compound, symmetry, method, remark, result
Cr2ZrO8, Pmn21, r2SCAN, -, "electrons per atom (filled shells, Cr 3d) 3.8; band centre from the valence band top (filled shells, Cr 3d) -3.59 eV; electrons per atom (filled shells, Zr 4d) 1.6; band centre from the valence band top (filled shells, Zr 4d) -3.09 eV; electrons per atom (filled shells, O 2p) 4.6; band centre from the valence band top (filled shells, O 2p) -2.04 eV"
Sr2YCu2CrO8, P4/mmm, HSE06, -, sizes of the largest moments within atomic spheres (Cr) 0.96 μB; sizes of the largest moments within atomic spheres (Cu) 0.68 μB; sizes of the largest moments within atomic spheres (O) 0.11 μB
MgV2Te2O10, P-1, r2SCAN, -, hole mass (at 23° from b) 0.75 m_e; hole mass (at 16° from c) 2.5 m_e; hole mass (at 7° from the normal to the bc plane) 11 m_e
Ni3Rh2, I4/mmm, r2SCAN, -, mean Bader charge (Ni) 0.12 e; mean Bader charge (Rh) -0.19 e
Hf2ZrNi3PdAs4, Pm, r2SCAN, -, plasma frequency 1.01 eV; rms Fermi velocity 2.54 ×10⁵ m/s; resistivity times mean free path 129 ×10⁻¹⁶ Ω m²; lowest plasma frequency 0.78 eV; highest plasma frequency 1.23 eV; resistivity times mean free path along best axis 86.6 ×10⁻¹⁶ Ω m²
SrCaZn2, Amm2, r2SCAN, -, elastic constant (C44) 19.9 GPa; elastic constant (C55) 15.5 GPa; elastic constant (C66) 19.8 GPa
Zr2Ru5SiB2, P4/mbm, r2SCAN, -, resistivity times mean free path along worst axis 33.7 ×10⁻¹⁶ Ω m²
ScZrTe3, C2/m, r2SCAN+rVV10, -, interband ε2 (3 eV) 8.9; interband ε2 (5 eV) 7.5
Mg6Pd2Ag, P-3m1, r2SCAN, -, mean Bader basin volume (Mg) 7.2 Å³; mean Bader basin volume (Pd) 44.2 Å³; mean Bader basin volume (Ag) 29.9 Å³
ZrNiGe2, P4/nmm, r2SCAN, "metallic, and in good metals electrons carry most of the heat", electronic thermal conductivity by Wiedemann Franz at 300 K 26 W/(m K); bulk over shear modulus 1.63; longitudinal sound speed 5.63 km/s; transverse sound speed 3.27 km/s; mean sound speed 3.63 km/s; Debye temperature 427 K; minimum lattice thermal conductivity 1.1 W/(m K)
Rb5KO3, P2/m, r2SCAN with spin–orbit coupling, -, valence spin splitting 0.00 meV; valence spin splitting coefficient α 0.00 eV Å; conduction spin splitting 0.00 meV; conduction spin splitting coefficient α 0.00 eV Å
CePdSn, Pnma, r2SCAN, -, magnetic moment 0.00 μB per atom